Crystal & Functional & Result \\
\hline
C-for-Si substitution in layer 3 of a-Ti₀.₅₀(Si,Ge)0.50/Si₀.₅Ge₀.₅ interface sample 17 (site 1, NN: 3 Ge + 1 Si) & HSE06 with spin–orbit coupling & E_seg relative to the bulk -0.03 eV; electron SBH shift -0.011 eV \\
Ga-for-Si substitution in layer 3 of a-Ti₀.₅₀(Si,Ge)0.50/Si₀.₅Ge₀.₅ interface sample 2 (site 1, NN: 2 Ge + 2 Si) & HSE06 with spin–orbit coupling & E_seg relative to the bulk -0.69 eV; electron SBH shift 0.316 eV \\
antimony dopant replacing silicon at film site 13, next to 5 Ti and 4 Si atoms, in sample 4 of an amorphous Ti₀.₃₃Si₀.₆₇ contact to silicon & HSE06 with spin–orbit coupling & E_seg relative to the bulk 0.77 eV; electron SBH shift -0.110 eV \\
oxygen migration along the O–Si⁴⁺–O path in a-SiO₂ (model D, site 40, Si–O–Si angles 123° and 128°) & HSE06 (VASP, on a learned potential's structure) & formation energy E_f relative to the atom in bulk crystalline Si 3.74 eV \\
a Σ5(310) grain boundary in Mo with S for its roomy atom, in a 3-fold cell & r2SCAN meta-GGA & segregation energy per defect -1.68 eV; grain-boundary energy γGB 1.26 J/m²; excess volume per unit area 0.532 Å; specific resistance 0.858 fΩ m² \\
Ru (10-12) GB with O at interstitial sites 1 and 3 as well as the large-volume substitutional site & r2SCAN (our DFT code, on a learned potential's structure) & specific resistance 1.504 fΩ m² \\
Se in a void of the film (site 3, with 3 Ti, 1 Ge and 3 Si as neighbours) at a contact of amorphous Ti0.50(Si,Ge)0.50 on Si0.5Ge0.5, sample 10 & r2SCAN (VASP, unrelaxed) & E_seg relative to the bulk 5.85 eV; electron SBH shift -0.04 eV \\
P-for-Si substitution in layer 3 of a-Ti₀.₅₀(Si,Ge)0.50/Si₀.₅Ge₀.₅ interface sample 1 (site 1, NN: 2 Ge + 2 Si) & r2SCAN meta-GGA & extra volume due to the impurity atom -0.224 Å^3; E_res after dopant removal 0.0011 eV; magnitude of the volume change remaining once the dopant is removed 0.47 Å^3 \\